Calculated properties

| formula | case | functional | remark | result |
|---|---|---|---|---|
| HI on an amorphous HfO2 film surface with [OH] = 6.7 nm⁻² | molecular adsorption, coverage 0.84 nm⁻² | r2SCAN+rVV10 | not checked against measurements; one small patch, and a learned potential made the glass; at best metastable, as a reacted form is lower in r2SCAN+rVV10 | ΔE_ads (negative means binding) -0.54 eV |
| HF adsorbed at the Ru/Si-terminated (110) face of CsCl-type RuSi | - | rev-vdW-DF2 | this method missed its lab check | binding energy to the surface (negative if bound) -0.18 eV |